Calculated properties

Crystal & Symmetry & Functional & Result \\
\hline
strontium hafnium tin oxide (Sr2HfSnO6) & P4/mmm, no. 123 & GGA-PBEsol & formation energy -2.91 eV per atom \\
potassium lithium bromide (KLiBr3) & R-3c, no. 167 & GGA-PBE & density of states within about 0.2 eV of the Fermi level 1.107 states/eV per atom \\
Pr-Pt-Ga compound PrPtGa3 & I-4m2, no. 119 & GGA-PBEsol & density of states within about 0.2 eV of the Fermi level 1.856 states/eV per atom; spin polarisation near the Fermi level 73.72 %; largest spin moment on one atom 2.061 μB \\
palladium silicide (PdSi2) & P63/mmc, no. 194 & GGA-PBEsol & density of states within about 0.2 eV of the Fermi level 0.433 states/eV per atom \\